DFT results

Task: estimate the DFT-PBEsol result for CoMoTi(010) in No. 46 (film thickness 8.8 Å).
Answer: ⟨d_NN⟩ 2.434 Å, film thickness (nucleus to nucleus) 7.420 Å and shortest nearest-neighbor distance 2.346 Å

Task: estimate the PBEsol+D3 result for the neutral O vacancy (next to 2 Si) in orthorhombic MgSiO3 perovskite (supercell size: 40 atoms, reference: pure elements) (remark: doubtful: it includes the strain energy of another functional's geometry).
Answer: E_f 6.71 eV